First-principles data

Crystal & Symmetry & Case & Method & Formation energy [eV/atom] \\
\hline
Ti$_{2}$MoN$_{4}$ & #65 & - & r2SCAN & -1.14 \\
LiSiBO$_{4}$ & #7 & - & r2SCAN & -2.77 \\
Fe$_{3}$Zn$_{3}$As$_{4}$ & #229 & - & r2SCAN+rVV10 & 0.13 \\
Ga$_{3}$Br$_{5}$ & #2 & - & r2SCAN+rVV10 & -0.76 \\
Ni3In2Bi5 & P-3m1 & - & r2SCAN+rVV10 & -0.04 \\
MgAlB15C & P21/c & no spin & r2SCAN & -0.05 \\
zinc hexathiohypodiphosphate & #12 & - & r2SCAN+rVV10 & -0.53 \\
Au2IrO3 & C2/m & - & r2SCAN & -0.32 \\
CuMg4O5 & C2/m & - & r2SCAN+U & -2.57 \\
Nb$_{2}$SeO$_{6}$ & #4 & - & r2SCAN+rVV10 & -2.31 \\
InAl$_{3}$O$_{6}$ & #29 & - & r2SCAN & -2.90 \\
Mg$_{9}$N$_{2}$Te$_{6}$ & #115 & - & r2SCAN+rVV10 & -0.93 \\
Cu2RuWO6 & Pc & - & r2SCAN & -1.32 \\
NaMgHgSbTe & #156 & - & r2SCAN+rVV10 & -0.60 \\
CaAlGe$_{3}$ & #164 & - & r2SCAN & -0.39 \\
Sr2YAlO5 & C2/m & - & r2SCAN+rVV10 & -3.44 \\
MgAl$_{2}$Se$_{4}$ & #166 & - & r2SCAN+rVV10 & -1.13 \\
ZnGa$_{2}$TiO$_{6}$ & #186 & - & r2SCAN & -2.38 \\
TiFeGa & #62 & - & r2SCAN & -0.33 \\
TiNF & P3m1 & - & rev-vdW-DF2 & -2.17 \\
Sc3B & P63/mmc & - & r2SCAN & -0.05 \\
Mg$_{2}$ZrO$_{4}$ & #15 & - & r2SCAN & -3.25 \\
Tl4TiO4 & P21/m & - & r2SCAN & -1.59 \\
Ba2TiSiP4 & Fddd & - & r2SCAN & -1.05 \\
ZnGaON & #26 & - & r2SCAN & -1.08 \\
hexagonal indium manganite & #185 & - & r2SCAN & -1.97 \\
ScNbF$_{7}$ & #12 & - & r2SCAN+rVV10 & -3.71 \\
Ti$_{2}$VMoTe$_{5}$ & #11 & - & r2SCAN+rVV10 & -0.62 \\
PtHfIrO$_{6}$ & #31 & - & r2SCAN & -1.74 \\
Zn$_{2}$CrS$_{4}$ & #160 & - & r2SCAN+rVV10 & -0.79 \\
Sc$_{3}$GaO$_{4}$ & #143 & - & r2SCAN & -3.10 \\
ZrSi2N4 & Cc & - & r2SCAN & -1.33 \\